| Compound | System | Functional | Remark | ΔE_seg for the most stable segregation site, bulk Ru substitutional reference (negative = attractive) [eV] |
|---|---|---|---|---|
| In at the (10-12)[1-210] symmetric tilt grain boundary in hcp Ru | one solute atom per 0.69 nm² | RPBE | the same calculation in r2SCAN missed its lab check | -0.67 |